DFT results

At the DFT-PBEsol level, diffusive transport of hydrogen along the Σ5[001](310) symmetric tilt GB in tungsten (bcc) (remark: the same calculation in r2SCAN missed its lab check) shows a segregation energy from its most stable site in bulk W (negative if bound) of -1.08 eV.
At the RPBE level, Si diffusion along the coincidence interface of W(001) with TiN(001) (matched at 8:9 surface cells, rotated by 45°, TiN strained by -0.2% and -0.2%) (remark: the same calculation in r2SCAN missed its lab check; an idealized interface) shows a segregation energy from its most stable site in bulk W (negative if bound) of -1.70 eV.